{"compound": "AlZnMgCa", "space_group": "F-43m, cubic", "system": "at a pressure of 3 GPa", "method": "HSE06", "mean density of states in a window of roughly ±0.2 eV centred on E_F [states/eV per atom]": 0.262, "mean Fermi velocity ⟨v_F⟩ [10⁵ m/s]": 10.47}
{"compound": "CuZr2As4", "space_group": "P-4m2, tetragonal", "system": "biaxially strained by -0.75% in the (001) plane", "method": "OFR2", "mean density of states in a window of roughly ±0.2 eV centred on E_F [states/eV per atom]": 0.229}
{"compound": "ZnLa2Ca", "space_group": "P4mm, tetragonal", "method": "HISS", "mean density of states in a window of roughly ±0.2 eV centred on E_F [states/eV per atom]": 0.948, "mean Fermi velocity ⟨v_F⟩ [10⁵ m/s]": 2.850}
{"compound": "Al2BiPTe4", "space_group": "P2/m", "method": "r2SCAN", "mean density of states in a window of roughly ±0.2 eV centred on E_F [states/eV per atom]": 0.415}
{"compound": "AgRh2Sc3", "space_group": "P4/mmm, tetragonal", "method": "r2SCAN+rVV10", "remark": "doubtful", "mean density of states in a window of roughly ±0.2 eV centred on E_F [states/eV per atom]": 0.456}
{"compound": "LaAs2O4I", "space_group": "P4/mmm, tetragonal", "method": "LAK", "mean density of states in a window of roughly ±0.2 eV centred on E_F [states/eV per atom]": 0.057}
{"compound": "TaS2", "space_group": "P-3m1", "system": "on the lattice of TaSe2", "method": "r2SCAN-L", "mean density of states in a window of roughly ±0.2 eV centred on E_F [states/eV per atom]": 0.642, "mean Fermi velocity ⟨v_F⟩ [10⁵ m/s]": 4.481}
{"compound": "SnZr3H", "space_group": "Pm-3m, cubic", "method": "r2SCAN+SOC", "mean density of states in a window of roughly ±0.2 eV centred on E_F [states/eV per atom]": 1.010}